Simulation summary

| Formula | System | Theory | Remark | Result |
|---|---|---|---|---|
| SiN(C(CH3)(NCH3))(CH3) adsorbed on Co/Si-terminated CoSi(100) | - | rev-vdW-DF2 | - | sum of net atomic Bader charges over the adsorbate -0.33 e; work function change upon adsorption at one adsorbate per 1.17 nm² -1.00 eV; top harmonic vibrational frequency of the adsorbed species 3064 cm^-1 |
| CO adsorbed at a hydroxylated wurtzite ZnO(0001) surface bearing 5.6 OH in bridging sites per nm² | adsorbed as the whole molecule, 0.92 per square nanometre | r²SCAN+rVV10 | the slab has an unscreened polarization field; a bond of the surface opens | adsorbate charge state from Bader charge analysis (net charge, electron gain negative) 0.03 e; adsorption-induced vacuum level shift 1.12 eV |
| CoOCp adsorbed on Co(0001) | - | rev-vdW-DF2 | - | sum of net atomic Bader charges over the adsorbate -0.57 e; work function change upon adsorption at one adsorbate per 0.85 nm² -1.00 eV; top harmonic vibrational frequency of the adsorbed species 3148 cm^-1 |
| SnCl4 on F-terminated monoclinic HfO2(-111), 18.3 F per nm² | adsorbed as the whole molecule, 0.76 per square nanometre | r²SCAN+rVV10 | the surface is metastable, as it has a lower form | adsorbate charge state from Bader charge analysis (net charge, electron gain negative) 0.05 e; adsorption-induced vacuum level shift -0.07 eV |
| HfCp(NMe2)3 adsorbed on bare W(110) | adsorbed as the whole molecule, 0.88 per square nanometre | r²SCAN+rVV10 | - | adsorbate charge state from Bader charge analysis (net charge, electron gain negative) -0.46 e; work function shift upon adsorption -1.86 eV |
| amorphous SiO2 with 2.1 OSiMe3 and 2.1 OH per nm², with adsorbed HfCl4 | adsorbed as the whole molecule, 0.69 per square nanometre | r²SCAN+rVV10 | distant slab atoms move, so it may depend on the cell's size; one small patch, and a learned potential made the glass; the surface is metastable, as it has a lower form | adsorbate charge state from Bader charge analysis (net charge, electron gain negative) -0.09 e; adsorption-induced vacuum level shift 0.70 eV |
| PH3 adsorbed on bare In0.5Ga0.5As(110) | coverage 0.69 per nm², intact | r²SCAN+rVV10 | the alloy is an ordered stand-in | adsorbate charge state from Bader charge analysis (net charge, electron gain negative) 0.13 e; adsorption-induced vacuum level shift -0.48 eV |
| HCl adsorbed on graphite(0001) | adsorbed as the whole molecule, 0.77 per square nanometre | r²SCAN+rVV10 | - | adsorbate charge state from Bader charge analysis (net charge, electron gain negative) -0.02 e; work function shift upon adsorption 0.33 eV |
| trisilylamine adsorbed on Si(100)-(2×1), with one OH and one H on each dimer, and every OH on the same side of the row | coverage 0.85 per nm², intact | r²SCAN+rVV10 | - | adsorbate charge state from Bader charge analysis (net charge, electron gain negative) 0.02 e; adsorption-induced vacuum level shift 0.06 eV |
| adsorption system of SiCl4 on hydroxylated ZrO2(-111) (monoclinic phase), 4.5 bridging OH nm^-2 | adsorbed as the whole molecule, 0.75 per square nanometre | r²SCAN+rVV10 | partly dissociated, with a bond stretched by over 18%; a bond of the surface opens | adsorbate charge state from Bader charge analysis (net charge, electron gain negative) 0.06 e; adsorption-induced vacuum level shift 1.03 eV |
| Rh(C2H4)_ads on rhodium (111) | - | rev-vdW-DF2 | - | sum of net atomic Bader charges over the adsorbate 0.10 e; work function change upon adsorption at one adsorbate per 1.01 nm² -0.58 eV; top harmonic vibrational frequency of the adsorbed species 3113 cm^-1 |
| AlH2(N(CH3)3) adsorbed on Al-terminated θ-CuAl2(001) | - | rev-vdW-DF2 | - | sum of net atomic Bader charges over the adsorbate -0.32 e; work function change upon adsorption at one adsorbate per 1.46 nm² -1.08 eV; top harmonic vibrational frequency of the adsorbed species 3043 cm^-1 |